GGA-PBEsol gives LaAgInGa (space group F-43m) (remark: without LO-TO splitting) a top zone-centre optical mode of 148 cm-1.

EAM (force field) gives tetragonal FeNi<sub>2</sub> intermetallic (space group I4<sub>1</sub>/amd, No. 141) (remark: without LO-TO splitting) a top zone-centre optical mode of 449 cm-1.

GGA-PBEsol predicts that tetragonal Co<sub>6</sub>Pd intermetallic (space group I4/mmm, No. 139) (remark: without LO-TO splitting) has a top zone-centre optical mode of 262 cm-1.

PET-MAD-S 1.6 (machine-learned potential) gives orthorhombic SrMgGe<sub>3</sub> (strontium magnesium germanide) (space group Cmcm, No. 63) (remark: without LO-TO splitting) a top zone-centre optical mode of 271 cm-1.

SevenNet-l3i5 (machine-learned potential) predicts that hexagonal Fe<sub>7</sub>Co intermetallic (space group P-6m2, No. 187) (remark: without LO-TO splitting) has a top zone-centre optical mode of 392 cm-1.

SevenNet-0+D3(BJ) (machine-learned potential) gives trigonal GaTeSiAs (space group P3m1, No. 156) (remark: doubtful: it relaxed to a cell whose proportions differ from the given one's by over 8%; without LO-TO splitting) a top zone-centre optical mode of 374 cm-1.

GGA-PBEsol predicts that tetragonal Cs<sub>5</sub>HBr<sub>4</sub> (space group I4/mmm, No. 139) (remark: without LO-TO splitting) has a top zone-centre optical mode of 486 cm-1.

PET-OMAD-S (machine-learned potential) predicts that tetragonal YSc<sub>2</sub>In<sub>2</sub>N<sub>5</sub> (yttrium scandium indium nitride) (space group I4/mmm, No. 139) (remark: without LO-TO splitting) has a top zone-centre optical mode of 599 cm-1.

PET-OMat-S (machine-learned potential) gives trigonal RbMgCrBr<sub>6</sub> (rubidium magnesium chromium bromide) (space group P312, No. 149) (remark: without LO-TO splitting) a top zone-centre optical mode of 277 cm-1.

GGA-PBEsol gives Ti5VRh6 (space group Immm) (remark: without LO-TO splitting) a top zone-centre optical mode of 307 cm-1.

rVV10 predicts that monoclinic In<sub>4</sub>S<sub>2</sub>Se<sub>3</sub>Te (space group Pm, No. 6) (remark: without LO-TO splitting) has a top zone-centre optical mode of 275 cm-1.

MACE-MPA-0 (machine-learned potential) predicts that tetragonal Mn<sub>2</sub>Au<sub>3</sub>Al intermetallic (space group P4mm, No. 99) (remark: without LO-TO splitting) has a top zone-centre optical mode of 238 cm-1.

GGA-PBEsol gives rhombohedral Sc<sub>4</sub>RhInGa<sub>2</sub> intermetallic (space group R-3m, No. 166) (remark: without LO-TO splitting) a top zone-centre optical mode of 252 cm-1.

PET-OMAD-S (machine-learned potential) gives tetragonal Ru<sub>4</sub>RhAl<sub>5</sub> intermetallic (space group P4/mmm, No. 123) (remark: without LO-TO splitting) a top zone-centre optical mode of 365 cm-1.

PET-OMAD-S (machine-learned potential) predicts that tetragonal AgCd<sub>2</sub>GaS<sub>4</sub> (silver cadmium gallium sulfide) (space group I-42m, No. 121) (remark: without LO-TO splitting) has a top zone-centre optical mode of 332 cm-1.

SevenNet-l3i5 (machine-learned potential) gives Sc4InGaN2 (space group P-6m2) (remark: without LO-TO splitting) a top zone-centre optical mode of 423 cm-1.

SevenNet-l3i5 (machine-learned potential) gives Y3Ag2In (space group P4/mmm) (remark: without LO-TO splitting) a top zone-centre optical mode of 132 cm-1.

GGA-PBEsol gives tetragonal ZrCo<sub>4</sub>Ge<sub>6</sub> (zirconium cobalt germanide) (space group I-42m, No. 121) (remark: without LO-TO splitting) a top zone-centre optical mode of 337 cm-1.

DFT-LDA predicts that Cd2HgSSe2 (space group P3m1) (remark: without LO-TO splitting) has a top zone-centre optical mode of 265 cm-1.

GGA-PBEsol predicts that tetragonal Mg<sub>7</sub>InSn<sub>2</sub> intermetallic (space group I4/mmm, No. 139) (remark: without LO-TO splitting) has a top zone-centre optical mode of 259 cm-1.

EAM (force field) predicts that rhombohedral CoNiCu<sub>3</sub> intermetallic (space group R3m, No. 160) (remark: without LO-TO splitting) has a top zone-centre optical mode of 285 cm-1.

PET-MAD-S 1.6 (machine-learned potential) gives tetragonal YRu<sub>4</sub>P<sub>2</sub> (yttrium ruthenium phosphide) (space group P4<sub>2</sub>/mnm, No. 136) (remark: without LO-TO splitting) a top zone-centre optical mode of 367 cm-1.

GGA-PBEsol gives YScCr2O8 (space group I-4m2) (remark: without LO-TO splitting) a top zone-centre optical mode of 891 cm-1.

PET-MAD-S 1.6 (machine-learned potential) predicts that tetragonal Pt<sub>2</sub>CuZn intermetallic (space group I4/mmm, No. 139) (remark: without LO-TO splitting) has a top zone-centre optical mode of 215 cm-1.